According to r²SCAN, an O atom (of a hydroxyl; neighbours In at 2.08 Å (which has 5 O), In at 2.13 Å (6 O); H at 0.970 Å; 0.97 Å from the defect) at interstitial H (charge +1; as a hydroxyl; nearest metals In at 2.5 Å, In at 2.7 Å, Ga at 2.7 Å, In at 2.8 Å and In at 2.9 Å) in a-InGaZnO (In:Ga:Zn = 10:1:1) (remark: not checked against measurements; a learned potential made the glass; includes a lasting rearrangement of the glass; without the cell's charged background, about 0.2 eV higher per unit of positive charge; with the core hole its sign may differ) has an initial-state contribution to the O 1s binding energy shift from the average over O atoms in the defect-free film of 0.61 eV and an initial-state O 1s core-level binding energy shift relative to the same atom in the defect-free structure of 1.02 eV.
According to r²SCAN, an O atom (bonded to 3 In and 1 Zn; 2.72 Å from the defect) at an O vacancy (charge 0; the missing O was bonded to 2 In, 1 Ga and 1 Zn; nearest metals In at 1.6 Å, In at 2.0 Å, Zn at 2.5 Å, Ga at 2.8 Å and Zn at 3.6 Å) in a-InGaZnO (In:Ga:Zn = 5:1:3) (remark: not checked against measurements; a learned potential made the glass; with the core hole its sign may differ) has an initial-state contribution to the O 1s binding energy shift from the average over O atoms in the defect-free film of 0.00 eV and an initial-state O 1s core-level binding energy shift relative to the same atom in the defect-free structure of 0.02 eV.
According to r²SCAN, an O atom (bonded to 3 In; 3.31 Å from the defect) at interstitial H (charge -1; as a hydroxyl; nearest metals In at 2.6 Å, In at 2.8 Å, In at 2.9 Å, Ga at 3.0 Å and In at 3.1 Å) in a-InGaZnO (In:Ga:Zn = 2:2:1) (remark: not checked against measurements; a learned potential made the glass; the structure isn't a minimum in HSE06; metals trap two of the electrons, and in HSE06 such forms are almost never as stable as charge +1; includes a lasting rearrangement of the glass; without the cell's charged background, about 0.2 eV higher per unit of positive charge; with the core hole its sign may differ) has an initial-state contribution to the O 1s binding energy shift from the average over O atoms in the defect-free film of -0.38 eV and an initial-state O 1s core-level binding energy shift relative to the same atom in the defect-free structure of -0.10 eV.
According to r²SCAN, an O atom (bonded to 1 In, 1 Ga and 2 Zn; 2.56 Å from the defect) at an O vacancy (charge +2; the missing O was bonded to 1 In, 2 Ga and 1 Zn; nearest metals Ga at 2.4 Å, Zn at 2.5 Å, In at 2.5 Å, Ga at 2.8 Å and Ga at 3.6 Å) in a-InGaZnO (In:Ga:Zn = 1:2:1) (remark: not checked against measurements; a learned potential made the glass; without the cell's charged background, about 0.2 eV higher per unit of positive charge; with the core hole its sign may differ) has an initial-state contribution to the O 1s binding energy shift from the average over O atoms in the defect-free film of 0.58 eV and an initial-state O 1s core-level binding energy shift relative to the same atom in the defect-free structure of 0.47 eV.
At the r²SCAN level, an O atom (bonded to 3 In and 1 Zn; to 2 In and 1 Zn without the defect; 3.82 Å from the defect) at an O vacancy holding one H (charge -1; as H on metal; the missing O was bonded to 3 In and 1 Zn; nearest metals Zn at 1.6 Å, In at 2.1 Å, In at 2.2 Å, In at 3.6 Å and In at 3.7 Å) in a-InGaZnO (In:Ga:Zn = 4:1:1) (remark: not checked against measurements; a learned potential made the glass; it may ionize in a larger cell; metals trap two of the electrons, and in HSE06 such forms are almost never as stable as charge +1; includes a lasting rearrangement of the glass; without the cell's charged background, about 0.2 eV higher per unit of positive charge; with the core hole its sign may differ) shows an initial-state contribution to the O 1s binding energy shift from the average over O atoms in the defect-free film of -0.24 eV and an initial-state O 1s core-level binding energy shift relative to the same atom in the defect-free structure of 0.21 eV.
At the r²SCAN level, an O atom (bonded to 1 In, 1 Ga and 1 Zn; 2.39 Å from the defect) at interstitial H (charge -1; as H on metal; nearest metals Ga at 1.7 Å, Ga at 1.8 Å, Ga at 2.5 Å, In at 2.8 Å and Ga at 3.2 Å) in InGaZnO₄ quenched into the amorphous state at 270 K ps⁻¹ (remark: not checked against measurements; a learned potential made the glass; usually not the lowest form at this charge; includes a lasting rearrangement of the glass; without the cell's charged background, about 0.2 eV higher per unit of positive charge; with the core hole its sign may differ) shows an initial-state contribution to the O 1s binding energy shift from the average over O atoms in the defect-free film of -1.03 eV and an initial-state O 1s core-level binding energy shift relative to the same atom in the defect-free structure of -0.62 eV.
At the r²SCAN level, an O atom (bonded to 3 In and 1 Zn; 3.31 Å from the defect) at an O vacancy holding one H (charge +1; as H on metal; the missing O was bonded to 4 In; nearest metals In at 2.1 Å, In at 2.2 Å, In at 2.8 Å, Zn at 3.2 Å and In at 3.2 Å) in a-InZnO (In:Zn = 1:1) (remark: not checked against measurements; a learned potential made the glass; includes a lasting rearrangement of the glass; without the cell's charged background, about 0.2 eV higher per unit of positive charge; with the core hole its sign may differ) shows an initial-state contribution to the O 1s binding energy shift from the average over O atoms in the defect-free film of 0.21 eV and an initial-state O 1s core-level binding energy shift relative to the same atom in the defect-free structure of -0.04 eV.
According to r²SCAN, an O atom (bonded to 2 Ga and 1 Zn; 2.57 Å from the defect) at interstitial H (charge -1; as a hydroxyl; nearest metals Zn at 2.5 Å, In at 2.7 Å, Ga at 2.7 Å, Ga at 2.9 Å and Ga at 3.0 Å) in a-InGaZnO (In:Ga:Zn = 2:1:2) (remark: not checked against measurements; a learned potential made the glass; it may ionize in a larger cell; metals trap two of the electrons, and in HSE06 such forms are almost never as stable as charge +1; includes a lasting rearrangement of the glass; without the cell's charged background, about 0.2 eV higher per unit of positive charge; with the core hole its sign may differ) has an initial-state contribution to the O 1s binding energy shift from the average over O atoms in the defect-free film of 0.67 eV and an initial-state O 1s core-level binding energy shift relative to the same atom in the defect-free structure of 0.49 eV.
According to r²SCAN, an O atom (bonded to 1 In and 2 Ga; 3.25 Å from the defect) at an O vacancy (charge 0; the missing O was bonded to 3 In; nearest metals In at 1.7 Å, In at 1.9 Å, In at 2.3 Å, In at 3.1 Å and Ga at 3.3 Å) in amorphous In-Ga-Zn oxide (In:Ga:Zn = 2:1:1) (remark: not checked against measurements; a learned potential made the glass; with the core hole its sign may differ) has an initial-state contribution to the O 1s binding energy shift from the average over O atoms in the defect-free film of -0.14 eV and an initial-state O 1s core-level binding energy shift relative to the same atom in the defect-free structure of -0.14 eV.
According to r²SCAN, an O atom (bonded to 3 In and 1 Ga; 3.90 Å from the defect) at interstitial H (charge +1; as a hydroxyl; nearest metals Zn at 2.4 Å, Zn at 2.5 Å, In at 2.5 Å, Zn at 2.5 Å and Ga at 2.6 Å) in amorphous In-Ga-Zn oxide (In:Ga:Zn = 5:1:6) (remark: not checked against measurements; a learned potential made the glass; without the cell's charged background, about 0.2 eV higher per unit of positive charge; with the core hole its sign may differ) has an initial-state contribution to the O 1s binding energy shift from the average over O atoms in the defect-free film of 0.52 eV and an initial-state O 1s core-level binding energy shift relative to the same atom in the defect-free structure of 0.08 eV.
At the r²SCAN level, an O atom (bonded to 3 Ga; 3.31 Å from the defect) at interstitial H (charge +1; as a hydroxyl; nearest metals Ga at 2.3 Å, Ga at 2.4 Å, Ga at 2.5 Å, Ga at 2.7 Å and Ga at 3.1 Å) in am-Ga₂O₃ (remark: not checked against measurements; a learned potential made the glass; without the cell's charged background, about 0.2 eV higher per unit of positive charge; with the core hole its sign may differ) shows an initial-state contribution to the O 1s binding energy shift from the average over O atoms in the defect-free film of -0.06 eV and an initial-state O 1s core-level binding energy shift relative to the same atom in the defect-free structure of 0.10 eV.
At the r²SCAN level, an O atom (bonded to 2 In and 1 Ga; 2.96 Å from the defect) at an O vacancy (charge 0; the missing O was bonded to 2 In, 1 Ga and 1 Zn; nearest metals Zn at 1.7 Å, Ga at 1.7 Å, In at 2.6 Å, In at 3.0 Å and In at 3.7 Å) in amorphous In-Ga-Zn oxide (In:Ga:Zn = 3:2:1) (remark: not checked against measurements; a learned potential made the glass; with the core hole its sign may differ) shows an initial-state contribution to the O 1s binding energy shift from the average over O atoms in the defect-free film of -0.34 eV and an initial-state O 1s core-level binding energy shift relative to the same atom in the defect-free structure of 0.00 eV.
At the r²SCAN level, an O atom (neighbours Ga at 1.88 Å (which has 4 O), Zn at 1.94 Å (4 O), Ga at 2.07 Å (5 O)) in a-InGaZnO (In:Ga:Zn = 3:1:2) (pristine, quenched model 4) (remark: not checked against measurements; a learned potential made the glass) shows an initial-state contribution to the O 1s binding energy shift from the average over O atoms in the defect-free film of -0.07 eV.
At the r²SCAN level, an O atom (bonded to 4 In; 3.01 Å from the defect) at an O vacancy (charge 0; the missing O was bonded to 2 In, 1 Ga and 1 Zn; nearest metals In at 1.4 Å, Ga at 1.7 Å, Zn at 2.5 Å, In at 2.5 Å and In at 3.7 Å) in a-InGaZnO (In:Ga:Zn = 3:1:1) (remark: not checked against measurements; a learned potential made the glass; with the core hole its sign may differ) shows an initial-state contribution to the O 1s binding energy shift from the average over O atoms in the defect-free film of 0.17 eV and an initial-state O 1s core-level binding energy shift relative to the same atom in the defect-free structure of 0.10 eV.
At the r²SCAN level, an O atom (bonded to 2 In and 2 Ga; 3.83 Å from the defect) at interstitial H (charge -1; as H on metal; nearest metals In at 1.8 Å, In at 2.2 Å, In at 2.5 Å, In at 3.0 Å and In at 3.1 Å) in a-InGaO (In:Ga = 3:1) (remark: not checked against measurements; a learned potential made the glass; usually not the lowest form at this charge; without the cell's charged background, about 0.2 eV higher per unit of positive charge; with the core hole its sign may differ) shows an initial-state contribution to the O 1s binding energy shift from the average over O atoms in the defect-free film of 0.50 eV and an initial-state O 1s core-level binding energy shift relative to the same atom in the defect-free structure of 0.08 eV.
According to r²SCAN, an O atom (bonded to 1 In and 3 Zn; 3.30 Å from the defect) at interstitial H (charge -1; as a hydroxyl; nearest metals Zn at 2.3 Å, Zn at 2.4 Å, Zn at 2.5 Å, Zn at 2.7 Å and Zn at 2.9 Å) in a-InZnO (In:Zn = 1:3) (remark: not checked against measurements; a learned potential made the glass; it may ionize in a larger cell; metals trap two of the electrons, and in HSE06 such forms are almost never as stable as charge +1; includes a lasting rearrangement of the glass; without the cell's charged background, about 0.2 eV higher per unit of positive charge; with the core hole its sign may differ) has an initial-state contribution to the O 1s binding energy shift from the average over O atoms in the defect-free film of 0.14 eV and an initial-state O 1s core-level binding energy shift relative to the same atom in the defect-free structure of -0.04 eV.